Computed values

CaCu2S2 in P-3m1; r2SCAN; shear modulus: 37.8 GPa; Young's modulus: 98.5 GPa; Poisson ratio: 0.30; density: 4.49 g/cm³; hydrostatic bulk modulus: 83.4 GPa; universal anisotropy index: 0.74